When the Hf–C complex (Hf(Ga)–C(O)) in beta-Ga2O3 (C2/m, #12) (charge -1, on the Ga site with 6 O at 1.94 to 2.08 Å and the O site with 4 Ga at 1.87 to 2.08 Å, atom: C with 3 Ga at 1.86 to 1.97 Å and 1 Hf at 2.10 Å, part of the defect) is calculated with r²SCAN ΔSCF (remark: such values missed their lab check; less sure, as charge may have moved towards the hole), the core-level C 1s binding-energy shift (relative to interstitial C at charge +4) is -11.76 eV and the final-state (screening) part of the C 1s shift (relative to interstitial C at charge +4) is -1.18 eV.

When an F atom (bonded to B, and to Hf of the surface; one of 2 alike) of intact adsorbed BF3 on bare monoclinic HfO2(-111) (coverage 0.76 per nm²) is calculated with PBEsol ΔSCF on r²SCAN+rVV10 geometries (remark: its lab check passed, but had no case like this), the core-level F 1s binding energy (from the vacuum level of the adsorbate-free surface, calibrated to one measured line) is 691.38 eV.

We ran DFT (PBEsol) on the band of the skeletal bend at C bonded to O, Ru and two W (mixed with the symmetric Ru-C stretch of CH2 bonded to C and Ru; 2 modes per cell) at the reacting site after the step Ru(dmbd)(CO)3 → Ru(dmbd)(CO)2* + CO* (dmbd = 2,3-dimethylbutadiene) on bare W(110) (1.1 nm² cell) (remark: not checked against measurements; the product may have lower forms) and found that its infrared intensity (per cell, field normal to the surface) is 2.6 km/mol.

When thermal ALD of Ni2Si on Ni-terminated δ-Ni2Si(100) (axes b < a < c) from Ni(EtCp)2, then SiH4 (doses: 10 Pa for 2 s then 100 Pa for 10 s, with 5 s purges) is calculated with a mean-field microkinetic model on rev-vdW-DF2 (worse than guessing on published processes) (remark: this model missed its lab check; growth from the precursor alone may be false; the model has no sink for the precursor's carbon, so any that stays limits growth; saturation is unsure, as dense layers rebuild the surface; by-products leave only because the model's crowding weakens their binding; unlimited, CVD-like growth from an endless supply of gas, off the film's composition, with solid C favoured; not yet steady), the net Ni growth per cycle (400 °C) is 1.9 atoms/nm² and the net Si growth per cycle (400 °C) is 3.8 atoms/nm².

When an O atom (bonded to 4 In; 2.92 Å from the defect) at an O vacancy (charge +2; the missing O was bonded to 3 In and 1 Ga; nearest metals In at 2.2 Å, In at 2.3 Å, Ga at 2.4 Å, In at 2.5 Å and In at 3.3 Å) in amorphous In-Ga-Zn oxide (In:Ga:Zn = 2:1:1) is calculated with LAK on r²SCAN geometries (remark: such values missed their lab check; a learned potential made the glass), the quadrupole coupling C_Q of ¹⁷O is 2.72 MHz.

We ran PBEsol ΔSCF on r²SCAN+rVV10 geometries on an Al atom (in C4H10AlO; bonded to O and C, and to 2 N of the surface) of the adsorbed product of the step N-H* + AlMe2(OiPr) → N-AlMe(OiPr)* + CH4 on (101) surface of α-cristobalite SiO2 with NH2 at a coverage of 4.9 nm⁻² (adsorbate coverage of 0.61 per nm²) (remark: not checked against measurements; one of several forms of this termination; the surface is metastable, as it has a lower form; the product may have lower forms) and found that its core-level Al 2p3/2 binding-energy shift (relative to Al bonded to O and 2 C in gaseous AlMe2(OiPr)) is -1.91 eV.

We ran HSE06-D3(BJ) on r²SCAN+rVV10 geometries on a HfSe2-supported HfSSe layer (S-Hf-Se bottom to top) in AbC AbC registry (atomic planes listed from the bottom, A/B/C for anions, layers strained to share one in-plane unit cell) (remark: not checked against measurements) and found that its electrostatic potential step (vacuum above minus below) is -33.0 mV.

We ran rev-vdW-DF2 on the reaction Ni(iPr-amd)2(g) + 4 AlH3(N(CH3)3)(g) → NiAl3(s) + AlH2(iPr-amd)(g) + 4 N(CH3)3(g) + 2 CH3CHCH2(g) + CH3CN(g) + 9/2 H2(g) + NH3(g) (iPr-amd: N,N'-diisopropylacetamidinate) (remark: this method missed its lab check, putting depositions too far uphill) and found that its electronic reaction energy is -1.29 eV, its reaction free energy with each gas at 1 bar (200 °C) is -7.54 eV, its reaction free energy with each gas at 1 bar (300 °C) is -8.74 eV and its reaction free energy with each gas at 1 bar (400 °C) is -9.94 eV.

We ran r²SCAN+rVV10 on a free-standing (100) film of 8 cation layers cut from tetragonal (P42/nmc) Hf0.5Zr0.5O2 (indexed on a 3.6 × 3.6 × 5.2 Å cell, Hf and Zr in alternate planes, at -3% biaxial strain, bare) (remark: this method missed its lab check; the film left that phase as it relaxed, and what it became depends on the search) and found that its change from the bulk in the spacing between cation layers 1 and 2 (counted from the surface, mean of both faces) is -2.8 %, its change from the bulk in the spacing between cation layers 2 and 3 (counted from the surface, mean of both faces) is 6.4 %, its change from the bulk in the spacing between cation layers 3 and 4 (counted from the surface, mean of both faces) is 7.1 % and its change from the bulk in the spacing between cation layers 4 and 5 (counted from the surface, mean of both faces) is 4.2 %.

When t-HfO2:Gd (P42/nmc) with 6.25% Gd on the cation sublattice and 1.56% charge-compensating V_O on the O sublattice (on a (001) polar-phase template at -3% epitaxial strain, in its own energetically favored orientation, one Hf30Gd2O63 quasirandom configuration) is calculated with HSE06 on r²SCAN+rVV10 geometries (remark: the same calculation in r2SCAN+rVV10 missed its lab check), the energy relative to the polar Pca21 film is 4.0 meV per formula unit.

We ran rev-vdW-DF2 on IrCp(CO)2 adsorbed on Ir(111) precovered with 5.6 NH per nm² (supercell area of 1.61 nm²) (remark: this method missed its lab check on clean surfaces; the layer rearranges into a lower form than its reference; an adsorbate's ring lies on the surface, and has nearly left its metal; the layer has a lower arrangement that the search missed; the search may have missed a lower arrangement of the layer; it binds differently on the clean surface) and found that its change in adsorption energy from the clean surface (positive if weaker) is 1.11 eV.

When an ordered monolayer of the phosphonic acid C11H26NO3P (R-PO(OH)2 → RPO3H* + ½ H2, R = 11-aminoundecyl) on uncoated TiN(100) substrate (grafting density 4.48 molecules/nm², 2 per simulation cell) is calculated with rev-vdW-DF2 (remark: not checked against measurements), the reaction energy per molecule (from the uncoated surface and the gas, negative if favourable) is -4.04 eV, the reaction energy per area (from the uncoated surface and the gas, negative if favourable) is -18.1 eV/nm² and the work function of the uncoated surface is 3.19 eV.

We ran optB88-vdW//rev-vdW-DF2 on CH2 adsorbed on the Mo(110) surface with 2.3 preadsorbed acetylacetonate ligands per nm² (1.75 nm² cell, acac: acetylacetonate) (remark: the same calculation in rev-vdW-DF2 missed its lab check on clean surfaces; the layer rearranges into a lower form than its reference) and found that its formation energy (against CH4(g) and H2(g)) is 0.55 eV.

When gaseous ZrCl(NMe2)2 (name: chlorobis(dimethylamido)zirconium) is calculated with G0W0@ωB97X-D3(BJ)//ωB97X-D3(BJ) (remark: not checked against measurements), the binding energy of occupied level 19 (counted from the highest, with levels of like energy grouped) is 27.3 eV, the binding energy of occupied level 20 (counted from the highest, with levels of like energy grouped) is 35.8 eV and the binding energy of occupied level 21 (counted from the highest, with levels of like energy grouped) is 36.3 eV.

When a surface Si atom (bonded to 3 C, and to O of the adsorbate; level with the adsorbate-free surface's top heavy atom; one of 2 alike) beside reacted acetic acid (split into C2H3O2 (on C and Si) and H (on C)) on bare 4H-SiC(11-20) (coverage 0.93 per nm²) is calculated with HSE06 ΔSCF on r²SCAN+rVV10 geometries (remark: other products may be lower), the core-level Si 2p3/2 binding energy (from the vacuum level of the adsorbate-free surface, calibrated to one measured line) is 105.58 eV and the core-level Si 2p3/2 binding-energy shift (relative to the substrate's own line) is 0.01 eV.

We ran optB88-vdW//rev-vdW-DF2 on SiH4 adsorbed on Co/Si-terminated CoSi(100) precovered with 1.9 (EtCp) per nm² (supercell area of 1.56 nm²) (remark: the same calculation in rev-vdW-DF2 missed its lab check on clean surfaces; it may split as it lands) and found that its adsorption energy (negative if bound) is -1.20 eV.

When the 84 O atoms in amorphous Ga-Zn-O with Ga:Zn = 1:2 (defect-free, melt-quenched sample 3) is calculated with HSE06 on r²SCAN geometries (remark: such values missed their lab check; a learned potential made the glass), the mean size of the quadrupole coupling C_Q of ¹⁷O (over all) is 3.81 MHz, the mean size of the quadrupole coupling C_Q of ¹⁷O (over the 37 bonded to 3 metals) is 5.05 MHz and the mean size of the quadrupole coupling C_Q of ¹⁷O (over the 47 bonded to 4 metals) is 2.84 MHz.

We ran r2SCAN meta-GGA on an O atom (bonded to 1 In and 2 Zn; 2.89 Å from the defect) at an O vacancy holding one H (charge +1; as H on metal; the missing O was bonded to 2 In and 1 Zn; nearest metals In at 2.1 Å, Zn at 2.5 Å, Zn at 2.6 Å, In at 2.7 Å and Zn at 3.2 Å) in In-Ga-Zn oxide (amorphous, 2:1:2 metal atomic ratio) (remark: such values missed their lab check; a learned potential made the glass) and found that its quadrupole coupling C_Q of ¹⁷O is 5.27 MHz and its field-gradient asymmetry η is 0.27.

We ran r2SCAN meta-GGA on an interstitial N atom in cuprite (Cu2O) (ground-state configuration along the migration path) (remark: a rival form or path lies close; the supercell may bias an open shell's anisotropy; not checked against measurements) and found that its lowest principal value of the elastic dipole (positive if it expands the crystal) (charge +1, Fermi level at the valence band top) is 0.5 eV, its middle principal value of the elastic dipole (positive if it expands the crystal) (charge +1, Fermi level at the valence band top) is 0.8 eV and its highest principal value of the elastic dipole (positive if it expands the crystal) (charge +1, Fermi level at the valence band top) is 3.2 eV.

When the reaction Si-O + CH3OH → Si-OCH3 + H-O of one molecule with one Si-O bond in organosilicate glass (SiCOH) with CH3/Si = 1/3 (Si30C10O55H30 model) (scissile bond 1.63 Å, one site picked for low product energy, Si reaction center bound to 3 O and 1 C, departing O bound to 2 Si at 151° from the scissile bond) is calculated with r²SCAN on r²SCAN+rVV10 geometries (remark: barely checked against measurements; the glass is a bond-switching model; probably about 0.2 eV too low, to judge by coupled cluster on molecules), the transition-state energy (relative to the free gas and the empty glass) is 1.27 eV and the activation barrier (from the molecule's lowest state beside the bond) is 1.15 eV.

When Ta on the Al site in alpha-Al2O3 (R-3c, #167) (spin magnetic moments of 1 and 2 μB in charge states +1 and 0, respectively) is calculated with r2SCAN meta-GGA (remark: such barriers missed their lab check, and real ones can be far lower), the Marcus capture barrier (electron capture at charge +1) is 0.33 eV.

We ran RPBE//r²SCAN+rVV10 on the etch step (*N)2SiF2 + Cl(g) → (*N)SiClF2 + *N• (Cl• breaking the Si-N back bond, from the Si side; once the site has reacted with 1 HF) on amorphous Si3N4 with 4.3 F and 4.3 NH per nm² (starting geometry around one Si atom: Si-F bonds of 1.58 and 1.58 Å, Si-N bonds of 1.73 and 1.74 Å, in a cell of 1.16 nm²) (remark: r2SCAN+rVV10 missed its lab check on barriers; a barrierless path may exist; a higher saddle may lie on the way; a lower path may exist; any barrier to the etchant's arrival is left out; its edge-sharing tetrahedra may be unusually reactive; one patch of a glass that a learned potential made; one site of one small amorphous model; semilocal DFT tends to lower or remove radicals' barriers; the saddle covers only a later part of the step; the surface is metastable, as it has a lower form) and found that its activation barrier (from the adsorbed state) is 0.79 eV.

When Mo at the coincidence heterointerface of Ir(111) on Si-terminated 3C-SiC(111) (solute coverage 1 atom per 0.77 nm², 4:3 coincidence cell, 30° rotation, SiC strained 1.9% and 1.9%) is calculated with DFT (PBEsol) (remark: not checked against measurements; an idealized interface, with no sites tried inside the SiC), the segregation energy from a substitutional site in bulk Ir (negative if bound) (most stable site) is -0.06 eV.

When RuO4 adsorbate on a clean GaN(10-10) substrate (molecularly adsorbed at 1.01 per nm²) is calculated with r²SCAN+rVV10 (remark: not checked against measurements; the gap nearly closes, so it's sensitive to the cell and method; at best metastable, as a reacted form is lower in r2SCAN+rVV10), the adsorption energy (negative if bound) is -2.26 eV.